Simulation summary

Q: What does rVV10 give for C12H8AgN5O3 (C2) (remark: without LO-TO splitting)?
A: The highest-frequency Γ mode without LO–TO splitting is 3142 cm⁻¹.

Task: estimate the RPA@r2SCAN result for Ag2Te3 (R-3m).
Answer: ΔEf 0.07 eV per atom

Task: estimate the MS1 result for Ni3Zn (I4/mmm).
Answer: net magnetization 0.40 μB per atom

Q: What does DFT-HSE06 give for Fe2Se3Tl (Cmcm) (constrained to the Fe2TlS3 lattice)?
A: The computed energy gap is 0.00 eV.